BiGa3O6F2 in Cmmm was studied in evGW0, where its theoretical band gap equals 2.69 eV.